According to DFT-HSE06, a-SiO2/a-InGaZnO4 interface with a nearby oxygen vacancy (0.8 Å from interface 1 on the amorphous InGaZnO4 side) (remark: one site in one model; a metastable level; the glass itself may hold the carrier; this method missed its lab check) has a thermodynamic transition level ε(+1/0) relative to the valence band maximum of amorphous InGaZnO4 of 2.61 eV.